Calculated properties

HgS$_2$Se$_2$Zn$_3$ (space group P3m1) by PBE → lowest q = 0 optical phonon frequency ν$_{opt}$ (minus sign if imaginary) 23.36 cm^-1
CoFe$_3$Ni$_5$Pt$_3$ (space group Pmm2), biaxial ε$_∥$ = +3%, (001) plane by EAM (force field) → strain energy per atom 5.783 meV/atom, mean in-plane normal stress in the tension-positive convention 2.083 GPa